crystal; case; theory; remark; result
N in the core of the Σ13 (320)[001] STGB in FCC Cu; interstitial impurity, 1.45 impurity atoms per nm²; LAK + Landauer transport; "the same calculation in r2SCAN missed its lab check on pure metals' clean boundaries; may not be converged"; "added area-specific resistance vs. the undoped boundary 0.237 fΩ m²; specific resistance 0.357 fΩ m²; mean electron reflection probability 29.3 %; area-normalised Landauer conductance, G/A 0.8213 ×10¹⁵ S/m²"
F at the Σ13 (510) symmetric tilt boundary with a [001] tilt axis in bcc molybdenum; interstitial impurity, 3.95 impurity atoms per nm²; PBEsol + Landauer transport; "the same calculation in r2SCAN missed its lab check on pure metals' clean boundaries; may not be converged"; "added area-specific resistance vs. the undoped boundary 0.618 fΩ m²; specific resistance 1.18 fΩ m²; mean electron reflection probability 60.0 %; area-normalised Landauer conductance, G/A 0.5088 ×10¹⁵ S/m²"
F at the Σ5(001) twist GB in fcc Rh; sitting substitutionally on Rh positions, solute excess counted as 2.77 solute atoms per nm²; r2SCAN + Landauer transport; "this method missed its lab check on pure metals' clean boundaries; the solute changed the boundary's structure; may not be converged"; "added area-specific resistance vs. the undoped boundary 0.103 fΩ m²; specific resistance 0.502 fΩ m²; mean electron reflection probability 54.4 %; area-normalised Landauer conductance, G/A 1.085 ×10¹⁵ S/m²"
Ta at the (21-31) twin boundary in hcp Ru; substituting for Ru, 3.21 solute atoms per nm²; r2SCAN + Landauer transport; "this method missed its lab check on pure metals' clean boundaries; may not be converged"; "added area-specific resistance vs. the undoped boundary 0.12 fΩ m²; specific resistance 0.888 fΩ m²; mean electron reflection probability 57.3 %; area-normalised Landauer conductance, G/A 0.6461 ×10¹⁵ S/m²"
Mg on the Si site at the Σ11 (113)[1-10] symmetric tilt grain boundary of fluorite-structured CoSi₂; 2.13 solute atoms/nm²; PBEsol + Landauer transport; "the same calculation in r2SCAN missed its lab check on pure metals' clean boundaries; may not be converged"; "added area-specific resistance vs. the undoped boundary -0.46 fΩ m²; specific resistance 1.41 fΩ m²; mean electron reflection probability 53.4 %; area-normalised Landauer conductance, G/A 0.3774 ×10¹⁵ S/m²"
interstitial F at the Σ9 (221)[1-10] symmetric tilt grain boundary in CsCl-type NiAl; 4.06 solute atoms per nm²; LAK + Landauer transport; "the same calculation in r2SCAN missed its lab check on pure metals' clean boundaries; a lower structure may exist; may not be converged"; "added area-specific resistance vs. the undoped boundary 0.57 fΩ m²; specific resistance 1.75 fΩ m²; mean electron reflection probability 64.9 %; area-normalised Landauer conductance, G/A 0.3711 ×10¹⁵ S/m²"
Ti substituting for Ni at the (110) twin boundary in MnP-type NiSi; 1.47 solute atoms per nm²; PBEsol + Landauer transport; "the same calculation in r2SCAN missed its lab check on pure metals' clean boundaries; may not be converged"; "added area-specific resistance vs. the undoped boundary 0.48 fΩ m²; specific resistance 1.62 fΩ m²; mean electron reflection probability 50.1 %; area-normalised Landauer conductance, G/A 0.3082 ×10¹⁵ S/m²"
Al at the Σ3(112)[1-10] symmetric tilt GB in fcc Ir; sitting substitutionally on Ir positions, solute excess counted as 5.52 solute atoms per nm²; PBEsol + SOC + Landauer transport; "the same calculation in r2SCAN missed its lab check on pure metals' clean boundaries; may not be converged"; "added area-specific resistance vs. the undoped boundary 0.175 fΩ m²; specific resistance 0.777 fΩ m²; mean electron reflection probability 59.6 %; area-normalised Landauer conductance, G/A 0.7677 ×10¹⁵ S/m²"
interstitial O at the asymmetric 52.2° grain boundary (3 -4 0)/(2 -11 10) (Σ75) in bcc W; site ranked 1 of 117 from the most stable by a learned potential, 0.66 solute atoms per nm²; LAK + Landauer transport; the same calculation in r2SCAN missed its lab check on pure metals' clean boundaries; "added area-specific resistance vs. the undoped boundary -0.038 fΩ m²; specific resistance 1.97 fΩ m²; mean electron reflection probability for incidence from the (3 -4 0) grain 58.3 %; mean electron reflection probability for incidence from the (2 -11 10) grain 58.1 %; area-normalised Landauer conductance, G/A 0.2960 ×10¹⁵ S/m²"
interstitial N at the Σ5(310)[001] STGB in CsCl-type RuAl; 1.18 solute atoms/nm²; r2SCAN + Landauer transport; "this method missed its lab check on pure metals' clean boundaries; may not be converged"; "added area-specific resistance vs. the undoped boundary 0.24 fΩ m²; specific resistance 2.63 fΩ m²; mean electron reflection probability 77.5 %; area-normalised Landauer conductance, G/A 0.2949 ×10¹⁵ S/m²"
S substituting for Sc at the Σ3 (112)[1-10] symmetric tilt grain boundary in L12 Al3Sc; 1.22 solute atoms per nm²; LAK + Landauer transport; "the same calculation in r2SCAN missed its lab check on pure metals' clean boundaries; may not be converged"; "added area-specific resistance vs. the undoped boundary 0.21 fΩ m²; specific resistance 1.99 fΩ m²; mean electron reflection probability 52.7 %; area-normalised Landauer conductance, G/A 0.2654 ×10¹⁵ S/m²"
Cu solute at the Al Σ5(310)[001] STGB (fcc); interstitial impurity, 3.96 impurity atoms per nm²; r2SCAN + Landauer transport; "this method missed its lab check on pure metals' clean boundaries; may not be converged"; "added area-specific resistance vs. the undoped boundary 0.086 fΩ m²; specific resistance 0.432 fΩ m²; mean electron reflection probability 38.3 %; area-normalised Landauer conductance, G/A 0.8871 ×10¹⁵ S/m²"